Calculated properties

Q: What does r²SCAN+rVV10 give for TaWTeSe3 [Pm]?
A: The in-plane electron effective mass is 0.83 m₀, the electron effective mass for density of states calculations is 2.8 m₀, the electron effective density of states (Nc) at 300 K is 1.2e+20 per cm³, the splitting between the lowest CB and the next like-spin CB is 1.52 eV, the mh* is 1.2 m₀ and the effective hole mass in the layer plane is 0.83 m₀.

Task: estimate the r²SCAN+rVV10 result for FeTa2S6 [Cm].
Answer: in-plane electron effective mass 1.5 m₀, electron effective mass for density of states calculations 3.7 m₀, electron effective density of states (Nc) at 300 K 1.8e+20 per cm³, splitting between the lowest and second-lowest conduction bands 0.00 eV, mh* 2.9 m₀ and effective hole mass in the layer plane 2.1 m₀

Q: What does r²SCAN+rVV10 give for C4H8AgNO2S [P2_12_12_1]?
A: The in-plane electron effective mass is 6.5 m₀, the electron effective mass for density of states calculations is 8.3 m₀, the electron effective density of states (Nc) at 300 K is 6e+20 per cm³, the splitting between the lowest and second-lowest conduction bands is 0.00 eV, the mh* is 3.9 m₀ and the effective hole mass in the layer plane is 3.0 m₀.

Task: estimate the r²SCAN+rVV10 result for C15H11AgCl3N5O3 [P-1].
Answer: in-plane electron effective mass 4.5 m₀, electron effective mass for density of states calculations 4.4 m₀, electron effective density of states (Nc) at 300 K 2.3e+20 per cm³, splitting between the lowest and second-lowest conduction bands 0.03 eV, effective hole mass in the layer plane 47 m₀ and hole density-of-states effective mass 13 m₀

Q: What does r²SCAN+rVV10 give for TiGeSe4 [Cmc21]?
A: The in-plane electron effective mass is 0.66 m₀, the electron effective mass for density of states calculations is 1.5 m₀, the electron effective density of states (Nc) at 300 K is 4.5e+19 per cm³, the splitting between the lowest and second-lowest conduction bands is 0.00 eV, the mh* is 0.59 m₀ and the effective hole mass in the layer plane is 0.51 m₀.

Q: What does r²SCAN+rVV10 give for C22H24O16Sm2 [P-1]?
A: The in-plane electron effective mass is 7.7 m₀, the electron effective mass for density of states calculations is 6.8 m₀, the electron effective density of states (Nc) at 300 K is 4.5e+20 per cm³, the splitting between the lowest and second-lowest conduction bands is 0.16 eV, the mh* is 14 m₀ and the effective hole mass in the layer plane is 9.5 m₀.

Task: estimate the r²SCAN+rVV10 result for C6H6CoNO3P [P-1].
Answer: in-plane electron effective mass 1.7 m₀, electron effective mass for density of states calculations 4.1 m₀, electron effective density of states (Nc) at 300 K 2.1e+20 per cm³, splitting between the lowest CB and the next like-spin CB 0.31 eV, mh* 15 m₀ and effective hole mass in the layer plane 10 m₀

Q: What does r²SCAN+rVV10 give for YPSe2S2 [P-1]?
A: The in-plane electron effective mass is 0.81 m₀, the electron effective mass for density of states calculations is 1.6 m₀, the electron effective density of states (Nc) at 300 K is 5.2e+19 per cm³, the splitting between the lowest and second-lowest conduction bands is 0.33 eV, the mh* is 1.6 m₀ and the effective hole mass in the layer plane is 1.6 m₀.

Q: What does r²SCAN+rVV10 give for GaSiSe [R-3m]?
A: The in-plane electron effective mass is 0.21 m₀, the electron effective mass for density of states calculations is 0.23 m₀, the electron effective density of states (Nc) at 300 K is 2.7e+18 per cm³, the splitting between the lowest and second-lowest conduction bands is 0.45 eV, the mh* is 0.30 m₀ and the hole density-of-states effective mass is 0.55 m₀.

Q: What does r²SCAN+U+rVV10 give for TiCl3 (titanium(III) chloride) [C2/c]?
A: The in-plane electron effective mass is 17 m₀, the electron effective mass for density of states calculations is 10 m₀, the electron effective density of states (Nc) at 300 K is 8e+20 per cm³, the splitting between the lowest CB and the next like-spin CB is 0.00 eV, the mh* is 11 m₀ and the effective hole mass in the layer plane is 10 m₀.

Q: What does r²SCAN+U+rVV10 give for NiMn2I6 [C2/m]?
A: The in-plane electron effective mass is 2.5 m₀, the electron effective mass for density of states calculations is 4.5 m₀, the electron effective density of states (Nc) at 300 K is 2.4e+20 per cm³, the splitting between the lowest CB and the next like-spin CB is 0.02 eV, the opposite-spin CB edge relative to the overall CB minimum is 1.21 eV and the mh* is 1.2 m₀.

Q: What does r²SCAN+rVV10 give for PbC12N4H10Cl2 [P-1]?
A: The in-plane electron effective mass is 2.4 m₀, the electron effective mass for density of states calculations is 4.1 m₀, the electron effective density of states (Nc) at 300 K is 2.1e+20 per cm³, the splitting between the lowest and second-lowest conduction bands is 1.00 eV, the mh* is 3.8 m₀ and the effective hole mass in the layer plane is 4.6 m₀.

Task: estimate the r²SCAN+rVV10 result for Tl2SrSiO4 [Pmn2_1].
Answer: in-plane electron effective mass 0.40 m₀, electron effective mass for density of states calculations 0.65 m₀, electron effective density of states (Nc) at 300 K 1.3e+19 per cm³, splitting between the lowest and second-lowest conduction bands 1.37 eV, mh* 0.70 m₀ and effective hole mass in the layer plane 0.53 m₀

Q: What does r²SCAN+rVV10 give for CaHAsO4·2H2O [Cc]?
A: The in-plane electron effective mass is 0.53 m₀, the electron effective mass for density of states calculations is 0.52 m₀, the electron effective density of states (Nc) at 300 K is 9.5e+18 per cm³, the splitting between the lowest and second-lowest conduction bands is 1.67 eV, the mh* is 11 m₀ and the effective hole mass in the layer plane is 7.5 m₀.

Task: estimate the r²SCAN+rVV10 result for C28H22Cd3O20P4 [P-1].
Answer: in-plane electron effective mass 4.1 m₀, electron effective mass for density of states calculations 4.1 m₀, electron effective density of states (Nc) at 300 K 2.1e+20 per cm³, splitting between the lowest and second-lowest conduction bands 0.05 eV, mh* 6.6 m₀ and effective hole mass in the layer plane 4.5 m₀

Task: estimate the r²SCAN+rVV10 result for Ag2RuBr4F2 [C2/m].
Answer: in-plane electron effective mass 4.3 m₀, electron effective mass for density of states calculations 3.6 m₀, electron effective density of states (Nc) at 300 K 1.7e+20 per cm³, splitting between the lowest CB and the next like-spin CB 0.05 eV, mh* 3.3 m₀ and effective hole mass in the layer plane 2.3 m₀